When orthorhombic Na₃MoO₃N (Pmn2₁) is calculated with DFT-HSE06, the electronic permittivity is 2.65, the refractive index is 1.63, the birefringence is 0.112, the reflectance below the gap is 0.057 and the electronic polarisability is 10.6 Å³ per formula unit.

We ran DFT-r2SCAN on Cu3GaAl2Se6 (C2) and found that its highest polar longitudinal frequency is 381 cm-1.

When monoclinic Cu₂CdGeTe₂Se₂ (C2) is calculated with r²SCAN with spin–orbit coupling (remark: The undoped crystal's own electrons and holes change the coefficient by 10 μV/K or more up to 10¹⁸ per cm³ at 300 K, up to 10¹⁹ at 600 K and up to 10²⁰ at 900 K, and the second set's often at heavier doping and lower temperature too. Those values, of which some even have their sign reversed, hang on the gap, and on giving electrons and holes the same relaxation time. r2SCAN usually makes a gap too narrow. HSE06 gives these bands a gap of 0.69 eV), the undoped conductivity over relaxation time (300 K) is 0.060 ×10¹⁸ per Ω m s, the undoped conductivity over relaxation time (600 K) is 0.56 ×10¹⁸ per Ω m s and the undoped conductivity over relaxation time (900 K) is 1.8 ×10¹⁸ per Ω m s.

We ran HSE06 with spin–orbit coupling on holes in CdI2-type SiS2 (P-3m1) and found that its Seebeck coefficient at 900 K (doping 1e+18 per cm³) is 787 μV/K, its Seebeck coefficient at 900 K (doping 1e+19 per cm³) is 589 μV/K, its Seebeck coefficient at 900 K (doping 1e+20 per cm³) is 391 μV/K and its Seebeck coefficient at 900 K (doping 1e+21 per cm³) is 196 μV/K.

When orthorhombic Cs₂SiAs₂ (Ibam) is calculated with r²SCAN+rVV10 and r²SCAN, the electron Frohlich coupling is 1.91, the electron polaron binding is 32 meV, the electron polaron mass is 1.1 m_e, the hole Frohlich coupling is 2.00, the hole polaron binding is 33 meV and the hole polaron mass is 1.1 m_e.

We ran HSE06 with spin–orbit coupling on holes in monoclinic gallium telluride (C2/m) and found that its Seebeck coefficient at 600 K (doping 1e+18 per cm³) is 560 μV/K, its Seebeck coefficient at 600 K (doping 1e+19 per cm³) is 363 μV/K, its Seebeck coefficient at 600 K (doping 1e+20 per cm³) is 174 μV/K and its Seebeck coefficient at 600 K (doping 1e+21 per cm³) is 45 μV/K.

We ran DFT-r2SCAN on monoclinic CsBiO₂ (C2/c) and found that its static permittivity is 11.7.

We ran r²SCAN+rVV10 on tetragonal silver cadmium iodide (Ag₂CdI₄) (I4̄2m) and found that its calculated band gap is 2.15 eV.